Sn2ZrS2Se4 in P3m1, no. 156 / r2SCAN+D3(BJ) (remark: without LO-TO splitting) / maximum zone-center phonon frequency (no LO-TO splitting): 324 1/cm
CuLaSi in P6_3/mmc, no. 194 / WC / density of electronic states g(E) within roughly 0.2 eV on either side of the Fermi level: 0.540 states/eV per atom
Hf3V3C2N4 in P3m1, on the lattice of Ti3V3C2N4 / r2SCAN / calculated energy band gap: 0.00 eV
Cd2Pb2SeTe3 in R3m / GW (G0W0 from r2SCAN) / calculated energy band gap: 1.29 eV
ZnCuEu2 in R3m, no. 160 / rVV10 / lowest zone-centre optic mode frequency (negative when imaginary): 57.30 1/cm
Pd3PtTi2 in Pmm2, no. 25 / PBEsol / volumetric mass density: 11.40 g/cm3 / average nearest-neighbour interatomic distance: 2.691 Å / lattice parameter a: 2.864 Å / b: 3.659 Å / unit cell dimension c: 8.477 Å / ⟨dNN⟩ (Ti site, 12-fold coordination): 2.753 Å
InPtRh2 in I4/mmm, no. 139 / PBEsol / average volume per atom: 15.2 A^3/atom
PtCsRbF6 in P312, no. 149 / r2SCAN+SOC / average volume per atom: 22.1 A^3/atom